Calculated properties

Crystal & Space group & Case & experiment & Method & Remark & Result \\
\hline
Zr$_{3}$Cu$_{4}$Ge$_{4}$ & Immm, No. 71 & - & - & r2SCAN & - & density 7.86 g/cm³; energy above competing phases 16 meV/atom; cohesive energy 4.90 eV/atom; states at Fermi level 0.44 per eV per atom \\
GaAs doped to 10^17.85 cm⁻³ with zinc, grown at 720 °C in 10^−1 bar of hydrogen with the anion chemical potential a fraction 0.7 of the way from the anion-poor to the anion-rich limit, and subsequently annealed at 400 °C & - & - & - & VASP (PBEsol with hybrid band edges) & - & log10 of the holes per cm³ 17.78; log10 of the compensating charge per cm³ 14.95; log10 of the solubility per cm³ 20.00; supersaturation -0.861 eV \\
Ir2BeB2 & I4/mmm & - & - & PBE & - & volume 10.1 Å³/atom \\
CsLa$_{3}$Sb$_{2}$Te$_{2}$(0001) slab & P6$_{3}$/mmc, No. 194 & - & - & r2SCAN+rVV10 & - & surface energy 0.44 J/m2 \\
SrBr$_{2}$ & Pnma, No. 62 & - & - & HSE06 & - & calculated least direct gap 5.62 eV \\
hexagonal K$_{2}$SiF$_{6}$ & P6$_{3}$mc, No. 186 & - & - & r2SCAN+U, at the ground state's structure & - & estimated depth of Eu²⁺'s 5d level below the conduction band 1.24 eV \\
LiGaP2S6 & P312 & - & - & HSE06 & - & calculated band gap 2.46 eV \\
BAs, doped with 10^18.78 cm⁻³ Be, grown at 900 °C with anion share 0 & - & - & - & VASP (PBEsol) & an upper limit & log10 of the compensating charge per cm³ 12 \\
Ce$_{2}$BCN & Cmcm, No. 63 & - & - & r2SCAN+rVV10 & - & density 7.29 g/cm³; energy above competing phases 22 meV/atom; cohesive energy 6.50 eV/atom; states at Fermi level 0.71 per eV per atom \\
SrAgSF & P4/nmm & (112) surface & - & r2SCAN & - & surface energy 0.66 J/m2 \\
ScMo$_{2}$CN$_{2}$ & P6$_{3}$/mmc, No. 194 & - & - & r2SCAN & - & magnetic moment 0.00 μB/atom \\
Li$_{4}$TiS$_{4}$(001) slab & I222, No. 23 & against: water & - & r2SCAN+rVV10 & - & semilocal ionisation energy 7.55 eV; semilocal electron affinity 6.25 eV \\
BaThSc2Si2 & P4/nmm & (001) surface & - & r2SCAN & - & work function 2.23 eV \\
AlSi38BC38N2 & Pm & - & - & r2SCAN & - & electronic permittivity by r2SCAN 6.53 \\
InAlS$_{3}$ & Cmc2$_{1}$, No. 36 & - & - & HSE06 & - & calculated band gap 3.01 eV \\
δ′-NbN(10-12) slab & P6$_{3}$/mmc, No. 194 & - & NbN (phase not stated): work function = 3.92 eV & PBE & - & work function 3.44 eV \\